Simulation summary

Ag (Fm-3m), Cr on Ag's site by r2SCAN (remark: the same calculation in PBEsol missed its lab check) => relaxation volume -0.6 Å³, slope of the formation energy with tensile biaxial strain in the (111) plane 5 meV/%, slope of the formation energy with tensile strain under uniaxial stress along [100] 1 meV/%
P42/nmc-phase ZrO2 whose cation sites are 6.25% Nd and whose O sites are 1.56% vacant, the vacancies compensating the dopant, clamped to the polar phase's (111) plane at 0% biaxial strain, in its own lowest orientation, one quasi-random Zr30Nd2O63 cell by r²SCAN+rVV10 (remark: the tetragonal cell is distorted, and is tetragonal only on average) => mean Bader charge of Nd 2.22 e, mean Bader charge of Zr 2.69 e, mean Bader charge of O -1.35 e
monoclinic ZrO2 (P2_1/c), O-site N (NO), in its lowest form at each charge by r2SCAN (remark: the supercell may bias an open shell's anisotropy; not checked against measurements) => lowest principal value of the elastic dipole (positive if it expands the crystal) (charge +4, Fermi level at the valence band top) 2.7 eV, middle principal value of the elastic dipole (positive if it expands the crystal) (charge +4, Fermi level at the valence band top) 11.2 eV, highest principal value of the elastic dipole (positive if it expands the crystal) (charge +4, Fermi level at the valence band top) 17.1 eV
reaction Ru(cymene)(tmm)(g) + 38 O3(g) → Ru(s) + 14 CO2(g) + 38 O2(g) + 10 H2O(g), cymene: p-cymene, tmm: trimethylenemethane by CCSD(T) with measured sublimation enthalpies => reaction enthalpy at 298 K -140.69 eV
amorphous InGaZnO4 with a low mass density of 4.75 g cm⁻³, In atom (neighbours O at 2.09, 2.10, 2.11, 2.12 and 2.15 Å; nearest metal Zn at 2.97 Å; 4.78 Å from the defect) at an O vacancy (charge +1; the missing O was bonded to 1 In and 2 Zn; nearest metals In at 1.9 Å, Zn at 2.4 Å, Zn at 2.7 Å, Ga at 3.2 Å and Ga at 3.4 Å) by r2SCAN (remark: not checked against measurements; a learned potential made the glass; this method's Ga and In couplings were 30 to 70% too small in two measured radicals; the isotropic part lacks core polarization; this form is never the stable one in HSE06) => isotropic ¹¹⁵In hyperfine coupling 171 MHz, principal ¹¹⁵In hyperfine value (smallest in size) 170 MHz, principal ¹¹⁵In hyperfine value (middle in size) 171 MHz, principal ¹¹⁵In hyperfine value (largest in size) 173 MHz
the aqueous oxidation of the Si-H bond of Si(SiH3)3-H (a cluster model of silicon) by H2O2 with H3O⁺, 3 further explicit waters, etchant at 1 mol/L, its parts already together, one-step oxidation by r²SCAN-D4/SMD//B3LYP-D4 (remark: this method missed its lab check) => Gibbs energy barrier at 25 °C (largest rise from the reactants or any minimum reached first) 83.7 kJ/mol, log10 of the Eyring rate per bond in s⁻¹ (25 °C, 1 mol/L of preassociated etchant) -1.9
beta-Ga2O3 (C2/m), interstitial C, charge +3, spin 1/2, about Cs symmetry, nucleus: O with 1 C at 1.35 Å and 1 Ga at 1.96 Å, 1.35 Å from the atom with the most spin by DD-PBE0 on HSE06 geometries (remark: this charge is never the stable one) => isotropic ¹⁷O hyperfine coupling a -48.6 MHz, axial ¹⁷O hyperfine coupling b (A∥ = a + 2b) -11.7 MHz, quadrupole coupling eQVzz/h of ¹⁷O -7.22 MHz, net spin on the atom (in its Voronoi cell) 0.066 electrons
gaseous PCl2(NHtBu) by PBE0-D3(BJ) => shortest P-Cl distance (centre to ligand) 2.061 Å, longest P-Cl distance (centre to ligand) 2.116 Å, P-N distance (centre to ligand) 1.657 Å, intrinsic atomic orbital charge on the central P 0.81 e, Bader charge on the central P 1.80 e
amorphous In-Ga-Zn-O (In:Ga:Zn = 1:1:4), Zn atom (bonded to 4 O at 1.94 to 1.99 Å) (the lower in coupling of 2 such), defect-free, quenched sample 3 by HSE06 on r²SCAN geometries (remark: such values missed their lab check; a learned potential made the glass; the sign means little, as η is near 1) => quadrupole coupling C_Q of ⁶⁷Zn -12.3 MHz
alpha-quartz SiO2, Si-site B (BSi), charge 0, spin 1/2, about C1 symmetry, nucleus: Si with 4 O at 1.60 to 1.66 Å, 1.66 Å from the atom with the most spin by r²SCAN on HSE06 geometries (remark: the isotropic part lacks core polarization) => isotropic ²⁹Si hyperfine coupling a 41.4 MHz, axial ²⁹Si hyperfine coupling b (A∥ = a + 2b) -0.75 MHz
AlMe2Cl adsorbed on bare Mo(110), coverage 0.89 per nm², intact by r²SCAN+rVV10 (remark: at best metastable, as a reacted form is lower in r2SCAN+rVV10) => deformation energy of the surface 0.16 eV, deformation energy of the adsorbate 0.70 eV, interaction energy of the deformed adsorbate and surface -3.16 eV, nonlocal dispersion term of the adsorption energy -0.54 eV
Ti(CH2)Cl3 adsorbed on Al-terminated Al3Ti(110) by optB88-vdW//rev-vdW-DF2 (remark: the same calculation in rev-vdW-DF2 missed its lab check; some starts fell apart, so it may be short-lived) => formation energy (against Ti(s), CH4(g), HCl(g) and H2(g)) -4.84 eV
cubic CsTe2O6 (Fd-3m), r2SCAN structure by r²SCAN + Boltzmann transport with a constant relaxation time (remark: this method missed its lab check on Hall coefficients for a constant mean free path; its Fermi surface is small, so slight doping could change this greatly; the mean Hall coefficient's sign depends on the scattering that is assumed) => ordinary weak-field Hall coefficient at 295 K (negative if electron-like) -16.4 ×10⁻¹⁰ m³/C
amorphous In-Ga oxide (In:Ga = 1:1), O atom (of those within 4 Å) whose 1s level changes most at interstitial H (charge -1) by LAK ΔSCF on r²SCAN geometries (remark: not checked against measurements; a learned potential made the glass; some sites include a lasting rearrangement of the glass; most sites probably have a lower form) => scatter (1σ) of the core-level O 1s binding-energy shift (over 16 sites) 0.40 eV
gas-phase reaction Hdmap → CH3N(CH3)CH2CHCH2 + H2O, Hdmap: 1-dimethylamino-2-propanol by ωB97M-V//PBE0-D3(BJ) (remark: this method missed its lab check on main-group barriers) => activation enthalpy at 298 K (one step) 271.5 kJ/mol
amorphous Ta2O5 with 4.7×10¹⁴ OH/cm², reaction O-H* + Ru(EtCp)2 → O-Ru(EtCp)* + EtCpH (Ru(EtCp)2 = bis(ethylcyclopentadienyl)ruthenium), 1.27 nm² cell by r²SCAN+rVV10 (remark: one patch of a glass that a learned potential made; the slab has a lower form) => zero-point correction to the transition-state energy (relative to the separated reactants) 0.03 eV
amorphous In-Ga-Zn oxide (In:Ga:Zn = 4:2:3), In atom (bonded to 6 O; 2.53 Å from the defect) at interstitial H (charge -1; as a hydroxyl; nearest metals Zn at 2.5 Å, In at 2.5 Å, In at 2.5 Å, In at 2.7 Å and Zn at 2.9 Å) by LAK on r²SCAN geometries (remark: such values missed their lab check, which had only other elements; a learned potential made the glass; it may ionize in a larger cell; metals trap two of the electrons, and in HSE06 such forms are almost never as stable as charge +1) => quadrupole coupling C_Q of ¹¹⁵In -91 MHz
rutile TiO2 supercell (8 formula units) containing 1 oxygen vacancy and 2 Y substituting for Ti, lowest arrangement found, (001) film at 0% biaxial strain, space group Imm2, the ideal rutile cell's axes a ≤ b by LDA (remark: not checked against measurements) => lattice constant a 4.704 Å, lattice constant b 4.704 Å, lattice constant c 3.105 Å, volume per formula unit 34.18 Å³, largest deviation of a cell angle from 90° 5.9 degrees
gas-phase dissociation InCl3(PMe3)⁺ (in loosely held pieces) → InCl3⁺ + PMe3 by ωB97M-V//ωB97X-D3(BJ) (remark: not checked against measurements) => dissociation energy at 0 K 3.64 eV
α-Al2O3 (R-3c), interstitial N, charge +2, spin 1/2, about C1 symmetry, nucleus: O with 4 Al at 1.87 to 1.93 Å, 2.28 Å from the atom with the most spin by PBEsol on HSE06 geometries (remark: a lower, rearranged state exists; the sign means little, as η is near 1) => quadrupole coupling eQVzz/h of ¹⁷O -2.40 MHz
two-atom system of uncharged Ge and Ru in free space, lowest electronic state found, relative to the separate atoms by scalar-relativistic LDA (remark: not checked against measurements) => interaction energy (1.3 Å apart) 33.29 eV, interaction energy (1.4 Å apart) 18.64 eV, interaction energy (1.5 Å apart) 9.337 eV, interaction energy (1.6 Å apart) 3.444 eV, interaction energy (1.8 Å apart) -2.744 eV, interaction energy (2 Å apart) -4.839 eV
a-HfO2, reaction Hf-O + H2O → Hf-OH + H-O of one molecule with one Hf-O bond, at one 1.92 Å bond picked for a low transition state and for a low product, with the attacked Hf bonded to 7 O, and the leaving O to 2 Hf at an angle of 113° to the bond by r²SCAN+rVV10 (remark: not checked against measurements; a learned potential made the glass; other bonds change too; the search is unsure in glasses with a metal) => energy of the molecule beside the bond before it reacts (relative to the free gas and the empty glass) -1.33 eV
otherwise hydrogen-passivated Si0.5Ge0.5(001)-2×1 surface, band of the rock of SiH3 bonded to Si (mixed with the motion of the slab's own bonds; 4 modes per cell) at the reacting site after the step Si2H6(g) → SiH3* + SiH3* (at the two atoms of one dimer (bare Si and bare Si)), 2.5 nm² cell by PBEsol (remark: not checked against measurements; the product may have lower forms) => infrared intensity (per cell, field normal to the surface) 0.7 km/mol
interstitial hydrogen near the interface between amorphous Al2O3 and the underlying amorphous SiO2, 3.5 Å into the amorphous SiO2 from interface 2, bonded to 1 O at charge +1, bonded to 2 Al at charge -1 by HSE06 (remark: one site in one model) => net spin moment (charge state 0) 1 μB, intrinsic atomic orbital (IAO) charge of the H atom (charge state 0) 0.01 e, largest Hirshfeld spin of one atom, on H (charge state 0) 0.89 μB